| crystal | space group | functional | remark | formation energy per atom [eV/atom] | experimental value |
|---|---|---|---|---|---|
| AgAsSe | Pnma | PET-OMAD-S (machine-learned potential) | - | -0.01 | - |
| Ga5P2Sb3 | R3m | PET-MAD-S 1.6 (machine-learned potential) | - | -0.27 | - |
| LiPdP | F-43m | PBEsol | - | -0.53 | - |
| K2NaH3F6 | C2/m | PBEsol | - | -2.31 | - |
| La2Zn3InAl4 | Amm2 | r²SCAN | - | -0.48 | - |
| AgSbF6 | R-3 | HSE06 | - | -2.15 | - |
| InGa2Al2N5 | Imm2 | r²SCAN+D3(BJ)-ATM | - | -0.92 | - |
| Cd5S4Te | P3m1 | PBEsol | - | -0.56 | - |
| AlB2-type MnB2 | P6/mmm | rev-vdW-DF2 | doubtful: it includes the strain energy of another functional's geometry | -0.30 | formation enthalpy -94.14 kJ/mol (298 K) |
| Ga2B2P3Sb | R3m | r²SCAN | - | -0.16 | - |
| ScGa2Zr3N6 | C2/m | PBEsol | - | -1.24 | - |
| MgHfCoGa | F-43m | LDA | - | -0.26 | - |
| Sc2InGaN4 | R3m | r²SCAN+D3(BJ) | - | -1.16 | - |
| VWTaRu | F-43m | PBEsol | - | -0.06 | - |
| Hg2SSe | Pmn21 | PBEsol | - | -0.20 | - |
| CrAs2 | P-6m2 | MACE-MPA-0 (machine-learned potential) | doubtful: it relaxed to a cell whose proportions differ from the given one's by over 8% | 0.03 | - |
| Hf3TiC2N2 | P4/mmm | PET-OMat-S (machine-learned potential) | - | -1.42 | - |
| Mg2ScCu | F-43m | rev-vdW-DF2 | - | -0.06 | - |
| stannite Cu2ZnGeS4 | - | HSE06 | - | -0.59 | - |
| Fe2Al3 | P-3m1 | HSE06 | not the ground state | -0.11 | - |
| KNa2RbAg2Bi2 | Pm | r²SCAN | - | -0.35 | - |
| TiNbGe | Ima2 | r²SCAN | - | -0.56 | - |
| Cu3Ni2 | C2/m | TM | doubtful: it includes the strain energy of another functional's geometry | 0.07 | - |
| HfTiSnPtSe8 | P2/m | rVV10 | - | -0.68 | - |
| MgSn2 | C2/m | PET-OMat-S (machine-learned potential) | doubtful: it relaxed to a cell whose proportions differ from the given one's by over 8% | -0.03 | - |
| CaMg2P2O8 | R-3 | SevenNet-0 (machine-learned potential) | - | -2.68 | - |
| PbSnSTe | P2/m | PBEsol | - | -0.40 | - |
| Y3NiZn2Al3 | P-62m | PBEsol | - | -0.55 | - |
| Y2Hf2RuIr3 | I4mm | PBEsol | - | -0.78 | - |
| SnSiGe2 | Pmm2 | PET-OMat-S (machine-learned potential) | - | 0.08 | - |
| LaAuO3 | R-3c | MS-PBEl | doubtful: it includes the strain energy of another functional's geometry | -1.58 | - |
| HfTiN2S | I4mm | r²SCAN | - | -1.66 | - |